Simulation summary

[r2SCAN] O vacancy near the interface of HfO₂/SiO₂ on the (110) surface of Si, in amorphous SiO₂, 0.2 Å from interface 1 with the upper Si(110) face, site coordinated by 2 Si (remark: one site in one model; one charge is only metastable; not converged with the cell's size; the same calculation in HSE06 missed its lab check): +2/+1 CTL with respect to the VBM of Si = -0.01 eV, +2/0 CTL with respect to the VBM of Si = -1.35 eV, 0/-2 CTL with respect to the VBM of Si = 1.90 eV, -1/-2 CTL with respect to the VBM of Si = 1.10 eV
[HISS] an O vacancy near the interface of nitrided SiO2 on Si(001), 1.1 Å into the amorphous SiO2 from interface 1, at a site bonded to 2 Si (remark: one site in one model; one charge is only metastable; the same calculation in HSE06 missed its lab check): +2/+1 CTL with respect to the VBM of Si = -0.10 eV, +2/0 CTL with respect to the VBM of Si = -1.18 eV, +1/0 CTL with respect to the VBM of Si = -2.26 eV
[TASK] a Si dangling bond (backed by two Si and one O) with Sb in place of the Si near the interface of HfO2 on Si(001), 0.6 Å into the Si from interface 2, the lower (001) face of Si against HfO2 (remark: one site in one model; a metastable level in HSE06; the same calculation in HSE06 missed its lab check): 0/-1 CTL with respect to the VBM of Si = 0.86 eV, -1/-2 CTL with respect to the VBM of Si = 0.98 eV
[HISS] vacant O site with Cl introduced at the defect near the boundary between Al₂O₃ and (001)-oriented Si, d = 0.2 Å from interface 1 (upper Si(001)/a-Al₂O₃ interface) into amorphous Al₂O₃ (remark: one site in one model; the same calculation in HSE06 missed its lab check): +1/-1 CTL with respect to the VBM of Si = 1.41 eV
[r2SCAN] Si4O5N2 on Si(001), Si dangling bond (backed by three Si, a model of the Pb1 centre) with Al in place of the Si near the interface, 1.1 Å into the Si from interface 2 (remark: one site in one model; a metastable level in HSE06; the same calculation in HSE06 missed its lab check): +2/+1 CTL with respect to the VBM of Si = 0.55 eV
[HSE06] H interstitial close to the Si(001)/Si₂N₂O interface, depth 5.6 Å in Si (interface 1), bonded to 2 Si in charge state +1 and to 1 Si in charge state -1 (remark: one site in one model; a metastable level; this method missed its lab check): +1/0 CTL with respect to the VBM of Si = 0.95 eV, Ec − E(+1/0), Si = 0.18 eV, Et − Ev (+1/0), a-Si₂N₂O = 2.43 eV, (+1/0) charge transition level below the CBM of amorphous Si₂N₂O = 2.58 eV
[r2SCAN] O vacancy near the interface of Hf₀.₅Zr₀.₅O₂/SiO₂ on the (001) surface of Si, 0.2 Å into the Si from interface 4, the lower (001) face of Si against SiO2, at a site bonded to 2 Si (remark: one site in one model; one charge is only metastable; the same calculation in HSE06 missed its lab check): 0/-1 CTL with respect to the VBM of Si = 2.29 eV, 0/-2 CTL with respect to the VBM of Si = 1.68 eV, -1/-2 CTL with respect to the VBM of Si = 1.06 eV
[HSE06] N_Si near the Si₃N₄/Si(001) interface, z = 2.1 Å into Si, with z = 0 at interface 1 (remark: one site in one model; includes a wider rearrangement of the stack; this method missed its lab check): +1/0 CTL with respect to the VBM of Si = 0.59 eV, 0/-1 CTL with respect to the VBM of Si = 0.90 eV